PBEsol predicts that the Pd-In compound Pd<sub>7</sub>In (I4/mmm) has a formation energy from the elements of -0.23 eV per atom.

MS-PBEl gives 1T-NbSe2 (P-3m1) (+2.4% uniaxial strain along [1-100]) a density of states within about 0.2 eV of the Fermi energy of 0.615 states/eV per atom and a ⟨v<sub>F</sub>⟩ of 4.432 10⁵ m/s.

LDA predicts that the Cr-Rh-Pt compound Cr<sub>4</sub>RhPt (F-43m) has a theoretical band-gap energy of 0.00 eV.

r2SCAN+D3(BJ) gives elemental sulfur (Cmcm) (at 6 GPa) an electron effective mass m* of 0.45 m0.